{"formula": "Be-doped BP (10^18.5 cm⁻³) grown at 1100 °C with an anion share of 1", "xc": "VASP (PBEsol)", "remark": "in holes, at the solubility limit", "common logarithm of the doping limit per cubic centimetre": 18.55}
{"formula": "Mg2Zr3", "sg": "P-3m1", "case": "face: (0 0 1)", "xc": "BEEF-vdW, with faces that a learned potential relaxed and DFT didn't", "E_f (5 nm NP, from slabs relaxed by MLIP, not DFT) [eV atom⁻¹]": 0.277}
{"formula": "Ca2 Ge4 Mg4 Nd1", "sg": "#71", "xc": "GGA-PBEsol", "ρ_calc [g/cm³]": 4.22, "DOS(E_F) [per eV per atom]": 0.29}
{"formula": "K1 Na1 O2 Zn1", "sg": "#15", "xc": "r²SCAN", "formation energy [eV atom⁻¹]": -1.52}
{"formula": "B1 K1 N2 Na2", "sg": "#139", "xc": "r2SCAN+rVV10", "computed band gap [eV]": 2.47}
{"formula": "F6 Sn1 Zn1", "sg": "#148", "xc": "rev-vdW-DF2", "formation energy [eV atom⁻¹]": -2.50}
{"formula": "(100)-oriented Be4 Se1 Te3 surface", "sg": "#31", "xc": "DD-RSH-CAM, with the vacuum from r2SCAN", "DD-RSH-CAM ionization potential of the most stable surface [eV]": 5.77, "EA (DD-RSH-CAM) [eV]": 2.44}
{"formula": "GaN: GaN with 2 N and 2 H added, in charge state +2, structure 69f789", "xc": "Our DFT code (PBEsol)", "total energy change from the initial state [eV]": 1.87}
{"formula": "(001)-oriented 2H Cu₃Al martensite surface", "xc": "learned potential, on a structure that it relaxed and DFT didn't", "ΔE_ads of C* (MLFF energy, MLFF-optimised geometry) [eV]": 4.02, "MLIP adsorption energy of CO (MLIP-relaxed structure) [eV]": -0.56, "adsorption energy difference E_ads(C) − E_ads(CO) from MLIP relaxations [eV]": 4.58}
{"formula": "Si: the Si(001) surface with 1 B, 1 P, 1 Si and 1 H added, structure ab4b00", "xc": "Our DFT code (PBEsol)", "total energy change from the initial state [eV]": -2.55}
{"formula": "Cu1 La1 Sn1", "sg": "#194", "xc": "r²SCAN", "formation energy [eV atom⁻¹]": -0.67}
{"formula": "O2 Sb1 Tl1", "sg": "#12", "xc": "r2SCAN+rVV10", "computed direct band gap [eV]": 2.67}